DFT-PBEsol predicts that Ar migration by the interstitial mechanism in α-quartz GeO2 [P3121] (path: the lowest for long-range travel along one line, charge 0) (remark: not checked against measurements) has a lowest principal value of the elastic dipole difference, saddle point minus orientation-averaged ground state (positive = expansive) of -6.2 eV, a second-largest eigenvalue of the migration dipole tensor P_sad − ⟨Pgs⟩, ground state averaged over its orientations, positive sign for dilation of 1.4 eV and a largest eigenvalue of ΔPij = Pij(saddle) − ⟨Pij(ground state)⟩ averaged over orientations (positive for lattice expansion) of 5.7 eV.

DFT-PBEsol predicts that diffusion of the Mg_Y-v_Y complex in cubic yttrium(III) oxide (path: the lowest for long-range travel, charge -4) (remark: the pair may not be bound; a rival form or path lies close; not checked against measurements) has a lowest principal value of the elastic dipole difference, saddle point minus orientation-averaged ground state (positive = expansive) of -9.7 eV, a second-largest eigenvalue of the migration dipole tensor P_sad − ⟨Pgs⟩, ground state averaged over its orientations, positive sign for dilation of -6.3 eV and a largest eigenvalue of ΔPij = Pij(saddle) − ⟨Pij(ground state)⟩ averaged over orientations (positive for lattice expansion) of 4.5 eV.